CrAs2 (chromium diarsenide) (space group Pnn2), at a pressure of 10 GPa
functional: HSE06
net magnetic moment μ: 0.0 μ_B/atom

CuNb2O6 (copper niobate) (space group P42/mnm)
functional: PBEsol
net magnetic moment μ: 0.1 μ_B/atom

Mn2Ni3Au3 (space group Pmmm)
functional: PBEsol
net magnetic moment μ: 1.1 μ_B/atom

UBi (space group Fm-3m)
functional: r2SCAN
net magnetic moment μ: 1.5 μ_B/atom